{"formula": "NiCo3Nb2Si4", "sg": "P-4m2", "xc": "DFT-r2SCAN", "E_f [eV atom⁻¹]": -0.52}
{"formula": "In2Co", "sg": "Fddd", "xc": "DFT-PBEsol", "E_f [eV atom⁻¹]": -0.02}